Calculated properties

Ru adatom bearing a cyclic CCH<sub>2</sub>CH<sub>2</sub>CHCHCH<sub>2</sub>CH<sub>2</sub>CH ligand on Ru(0001) / RPBE//rev-vdW-DF2 (remark: the same calculation in rev-vdW-DF2 missed its lab check) / formation energy (against Ru(s), CH4(g) and H2(g)): 10.17 eV
HfO<sub>2</sub>(-111) (monoclinic, hydroxylated, 2.3 terminal OH nm⁻² + 2.3 bridging OH nm⁻²), O atom (in C9H17HfN2O3; bonded to 2 O) of the adsorbed product of the step O-Hf(C5H5)(NMe2)2* + O3 → O-Hf(NMe2)2(C5H5O3)* (earlier: HfCp(NMe2)3 binds at O-H and loses NMe2 as HNMe2), coverage = 0.76/nm2 / r²SCAN on r²SCAN+rVV10 geometries (remark: the product may have lower forms) / Bader charge of O (ground state): -0.05 e
Sn substituted at the Cu position in non-crystalline Cu<sub>50</sub>Ta<sub>50</sub>, site-averaged / r2SCAN meta-GGA (remark: not checked against measurements; a learned potential made the glass; only 2 sites gave a value) / substitution energy (against bulk Sn and bulk Cu): 0.19 eV
the reaction cyclo[C(CF3)CHC(CF3)OSiHO]* → cyclo[C(CF3)CHC(CF3)OSiO]* + H* on Rh(111) / harmonic transition-state theory on RPBE//rev-vdW-DF2 / log10 of the forward rate constant in s⁻¹ (200 °C): 13.0 / log10 of the forward rate constant in s⁻¹ (300 °C): 13.1 / log10 of the forward rate constant in s⁻¹ (400 °C): 13.1 / log10 of the backward rate constant in s⁻¹ (300 °C, per site at unit coverages): 11.5